| Crystal | Symmetry | Method | Formation energy from the elements [eV/atom] |
|---|---|---|---|
| CaIn2Bi | P4/nmm | r²SCAN+rVV10 | -0.41 |